Simulation summary

Q: What does r²SCAN+rVV10 give for triclinic C₁₀H₁₄O₅ in P-1?
A: The elastic constant (C45) is 0.3 GPa, the elastic constant (C46) is 1.0 GPa and the elastic constant (C56) is -2.3 GPa.

Task: estimate the r²SCAN result for Mo3Mn3B4 in Amm2.
Answer: elastic constant (C11) 458 GPa, elastic constant (C12) 171 GPa, elastic constant (C13) 146 GPa, elastic constant (C22) 503 GPa, elastic constant (C23) 113 GPa and elastic constant (C33) 436 GPa

Q: What does r²SCAN+rVV10 give for BaSrRhP in Amm2?
A: The elastic constant (C11) is 112 GPa, the elastic constant (C12) is 26.6 GPa, the elastic constant (C13) is 32.2 GPa, the elastic constant (C22) is 80.7 GPa, the elastic constant (C23) is 40.4 GPa and the elastic constant (C33) is 77.5 GPa.

Task: estimate the r²SCAN result for monoclinic Zn₂Cu₂Ba in C2/c.
Answer: elastic constant (C44) 27.1 GPa, elastic constant (C55) 18.9 GPa, elastic constant (C66) 14.3 GPa, elastic constant (C15) 5.7 GPa, elastic constant (C25) 12.3 GPa and elastic constant (C35) 7.0 GPa

Q: What does r²SCAN give for cubic Co₄ZnMgS₈ in F-43m?
A: The elastic constant (C11) is 162 GPa, the elastic constant (C12) is 85.8 GPa and the elastic constant (C44) is 66.2 GPa.

Task: estimate the r²SCAN+rVV10 result for Ge2SiAs3 in C2/m.
Answer: elastic constant (C11) 40.1 GPa, elastic constant (C12) 28.2 GPa, elastic constant (C13) 18.1 GPa, elastic constant (C22) 141 GPa, elastic constant (C23) 12.8 GPa and elastic constant (C33) 98.0 GPa

Q: What does r²SCAN give for monoclinic Ca₃Si₂P₄ in P2₁/c?
A: The elastic constant (C11) is 111 GPa, the elastic constant (C12) is 28.8 GPa, the elastic constant (C13) is 39.6 GPa, the elastic constant (C22) is 114 GPa, the elastic constant (C23) is 38.3 GPa and the elastic constant (C33) is 119 GPa.

Task: estimate the r²SCAN result for RhPd4 in R-3m.
Answer: elastic constant (C11) 310 GPa, elastic constant (C12) 142 GPa, elastic constant (C13) 120 GPa, elastic constant (C33) 324 GPa, elastic constant (C44) 60.4 GPa and elastic constant (C14) -28.6 GPa

Task: estimate the r²SCAN+U result for triclinic MgFeC₂O₆ in P-1.
Answer: elastic constant (C45) 9.3 GPa, elastic constant (C46) -12.2 GPa and elastic constant (C56) -5.3 GPa

Q: What does r²SCAN+U give for Fe9Al15O32 in C2?
A: The elastic constant (C44) is 75.6 GPa, the elastic constant (C55) is 71.9 GPa, the elastic constant (C66) is 96.7 GPa, the elastic constant (C15) is -37.9 GPa, the elastic constant (C25) is 32.4 GPa and the elastic constant (C35) is -2.1 GPa.

Q: What does r²SCAN+rVV10 give for triclinic C₈H₁₂O₂ in P-1?
A: The elastic constant (C11) is 18.1 GPa, the elastic constant (C12) is 6.5 GPa, the elastic constant (C13) is 9.9 GPa, the elastic constant (C22) is 23.7 GPa, the elastic constant (C23) is 7.9 GPa and the elastic constant (C33) is 20.9 GPa.

Task: estimate the r²SCAN result for CaNiRh2C in P4/mmm.
Answer: elastic constant (C11) 320 GPa, elastic constant (C12) 128 GPa, elastic constant (C13) 118 GPa, elastic constant (C33) 261 GPa, elastic constant (C44) 64.5 GPa and elastic constant (C66) 77.4 GPa

Q: What does r²SCAN give for tetragonal Al₃Mn in I4/mmm?
A: The elastic constant (C11) is 158 GPa, the elastic constant (C12) is 51.1 GPa, the elastic constant (C13) is 29.8 GPa, the elastic constant (C33) is 178 GPa, the elastic constant (C44) is 78.5 GPa and the elastic constant (C66) is 80.6 GPa.

Q: What does r²SCAN+rVV10 give for C22H18CuLu2N2O18 in P-1?
A: The elastic constant (C44) is 11.7 GPa, the elastic constant (C55) is 18.5 GPa, the elastic constant (C66) is 14.6 GPa, the elastic constant (C14) is -0.6 GPa, the elastic constant (C15) is 12.0 GPa and the elastic constant (C16) is 6.6 GPa.

Q: What does r²SCAN give for orthorhombic Sc₃PN in Cmcm?
A: The elastic constant (C44) is 91.2 GPa, the elastic constant (C55) is 99.7 GPa and the elastic constant (C66) is 101 GPa.

Task: estimate the r²SCAN+U result for triclinic Ti₂MgSi₄O₁₂ in P1.
Answer: elastic constant (C45) -13.2 GPa, elastic constant (C46) -10.8 GPa and elastic constant (C56) -7.1 GPa

Q: What does r²SCAN+rVV10 give for V2Te3Se in Pm?
A: The elastic constant (C46) is -8.1 GPa.

Task: estimate the r²SCAN result for tetragonal Ag₄Ca₅Ge in P4/mmm.
Answer: elastic constant (C11) 61.9 GPa, elastic constant (C12) 33.5 GPa, elastic constant (C13) 31.2 GPa, elastic constant (C33) 62.4 GPa, elastic constant (C44) 24.7 GPa and elastic constant (C66) 22.5 GPa

Task: estimate the r²SCAN result for HfTi3P4 in P3m1.
Answer: elastic constant (C11) 236 GPa, elastic constant (C12) 87.6 GPa, elastic constant (C13) 99.6 GPa, elastic constant (C33) 268 GPa, elastic constant (C44) 138 GPa and elastic constant (C14) -3.7 GPa

Task: estimate the r²SCAN+rVV10 result for orthorhombic C₅H₆Br₂N₂ in Cmce.
Answer: elastic constant (C44) 10.7 GPa, elastic constant (C55) 1.3 GPa and elastic constant (C66) 0.5 GPa

Task: estimate the r²SCAN result for monoclinic La₃AsO₃ in C2/m.
Answer: elastic constant (C11) 128 GPa, elastic constant (C12) 59.6 GPa, elastic constant (C13) 69.4 GPa, elastic constant (C22) 165 GPa, elastic constant (C23) 63.5 GPa and elastic constant (C33) 119 GPa

Q: What does r²SCAN give for monoclinic GaCuLaSrO₅ in Cm?
A: The elastic constant (C46) is 6.1 GPa.

Q: What does r²SCAN give for orthorhombic AgPt₅Ca₆ in Cmmm?
A: The elastic constant (C44) is 34.6 GPa, the elastic constant (C55) is 35.2 GPa and the elastic constant (C66) is 25.6 GPa.

Task: estimate the r²SCAN result for orthorhombic Zn₂NiSc₃ in Cmmm.
Answer: elastic constant (C44) 59.1 GPa, elastic constant (C55) 66.8 GPa and elastic constant (C66) 25.5 GPa